Simulation summary

ZnGeAsP (I212121), holes; r²SCAN with spin–orbit coupling (remark: The undoped crystal's own electrons and holes change the coefficient by 10 μV/K or more up to 10¹⁸ per cm³ at 900 K, and the second set's often at heavier doping and lower temperature too. Those values hang on the gap, and on giving electrons and holes the same relaxation time. r2SCAN usually makes a gap too narrow. HSE06 gives these bands a gap of 1.60 eV); thermopower at 600 K for a doping level of 1e+18 cm⁻³: 576 μV K⁻¹; thermopower at 600 K for a doping level of 1e+19 cm⁻³: 381 μV K⁻¹; thermopower at 600 K for a doping level of 1e+20 cm⁻³: 204 μV K⁻¹; thermopower at 600 K for a doping level of 1e+21 cm⁻³: 79 μV K⁻¹
RhScSi2 (Pnma), hole carriers; HSE06 with spin–orbit coupling; thermopower at 600 K for a doping level of 1e+18 cm⁻³: 3 μV K⁻¹; thermopower at 600 K for a doping level of 1e+19 cm⁻³: 3 μV K⁻¹; thermopower at 600 K for a doping level of 1e+20 cm⁻³: 3 μV K⁻¹; thermopower at 600 K for a doping level of 1e+21 cm⁻³: 7 μV K⁻¹
PbMgLi2 (Fm-3m), hole carriers; HSE06 with spin–orbit coupling; thermopower at 600 K for a doping level of 1e+18 cm⁻³: 3 μV K⁻¹; thermopower at 600 K for a doping level of 1e+19 cm⁻³: 3 μV K⁻¹; thermopower at 600 K for a doping level of 1e+20 cm⁻³: 3 μV K⁻¹; thermopower at 600 K for a doping level of 1e+21 cm⁻³: 3 μV K⁻¹
monoclinic Ga2S3, n-type carriers; r²SCAN with spin–orbit coupling; thermopower at 600 K for a doping level of 1e+18 cm⁻³: -431 μV K⁻¹; thermopower at 600 K for a doping level of 1e+19 cm⁻³: -239 μV K⁻¹; thermopower at 600 K for a doping level of 1e+20 cm⁻³: -96 μV K⁻¹; thermopower at 600 K for a doping level of 1e+21 cm⁻³: -91 μV K⁻¹